When an O atom (bonded to 2 In, 1 Ga and 1 Zn; 2.92 Å from the defect) at an O vacancy holding one H (charge +1; as H on metal; the missing O was bonded to 3 In and 1 Ga; nearest metals Ga at 1.9 Å, In at 2.2 Å, In at 2.4 Å, In at 2.6 Å and Ga at 3.6 Å) in InGaZnO4 in the amorphous state is calculated with HSE06 on r2SCAN geometries (remark: such values missed their lab check; a learned potential made the glass; the sign means little, as η is near 1), the ¹⁷O quadrupole coupling C_Q (eQV_zz/h) is 1.17 MHz.